Computed values

Crystal  Space group  System  Theory  Result
Cu2SiSe2Te  Imm2  -  PET-MAD-S 1.6 (machine-learned potential)  compression modulus 64 GPa
Mn3LiS4F2  P-3m1  under uniaxial strain of +1% in the [11-20] direction  hybrid DFT (HSE06)  magnetic moment 1.20 μB/atom